Q: What does SOGGA give for an arsenic-for-oxygen substitution (6-fold site) in Cu2 O3 Sr1 [#59] (site fraction 1/24)?
A: The density of states within about 0.4 eV of the Fermi energy is 0.307 states/eV per atom.

Task: estimate the GGA-PBEsol result for Cd substituting for In in Y3InO [Pm-3m] (1 in 8).
Answer: density of states within about 0.4 eV of the Fermi energy 0.526 states/eV per atom

Task: estimate the HISS result for a (101)-oriented surface of Au2 Si1 Te4 [#121] (10.4 Å thick film).
Answer: calculated band gap 0.00 eV

Task: estimate the HSE result for Al5 Co2 Cu2 Ru1 [#38] (remark: doubtful).
Answer: formation energy -0.53 eV per atom

Task: estimate the r2SCAN+rVV10 result for Pd substituting for Sn (site 2 of 2) in SnS2 [R-3m] (1 in 12).
Answer: calculated largest spacing between adjacent energy levels near the Fermi level 1.240 eV and calculated gap between the highest occupied and lowest unoccupied levels 1.240 eV
Measurements on undoped SnS2 (P-3m1) find a band gap of 2.2 eV (298 K, direct).

Q: What does LDA give for Co substituting for Ni in Mg5Ni [P-62m] (1 in 6) (remark: doubtful: it includes the strain energy of another functional's geometry)?
A: The substitution energy is 0.85 eV.

Q: What does HSE give for the (11-20) surface of BaAgBi [P-6m2] (7.3 Å film) (remark: doubtful: it includes the strain energy of another functional's geometry)?
A: The surface energy per unit area is 0.61 J m-2.

Q: What does MACE-MPA-0 (machine-learned potential) give for a neutral Al-on-Ga antisite (site 2 of 3) in InGa3Al2Sb6 [C2] (36-atom cell, from the pure elements)?
A: The E_form is 0.00 eV.

Task: estimate the r2SCAN+D3(BJ)-ATM result for an isolated sheet of Cl1 Sb1 Se1 [#12] (4 ML).
Answer: calculated band gap 1.22 eV

Q: What does HSE12s give for a (10-10)-oriented surface of Nb1 Pd1 Si1 [#189] (3.7 Å thick film)?
A: The E_vac − E_F is 4.64 eV.

Task: estimate the HSE result for a (10-11)-oriented surface of Mo6 V1 [#166] (11.2 Å thick film).
Answer: calculated band gap 0.00 eV

Task: estimate the HSE result for CoPdNi2 [P4/mmm].
Answer: net magnetization 0.97 μB/atom

Q: What does PET-OMat-S (machine-learned potential) give for Ca1 Cu3 La2 [#123]?
A: The formation energy is -0.11 eV per atom.

Task: estimate the rev-vdW-DF2 result for an isolated sheet of I1 Te1 V1 [#11] (2 ML).
Answer: EA 4.57 eV

Task: estimate the HSE result for a (100)-oriented surface of B2 Ga1 P3 [#44] (10.1 Å thick film).
Answer: calculated direct band gap 1.671 eV

Q: What does GGA-PBEsol give for a (10-10)-oriented surface of Ge1 Hf1 Pt1 [#189] (5.8 Å thick film)?
A: The surface energy per unit area is 2.28 J m-2.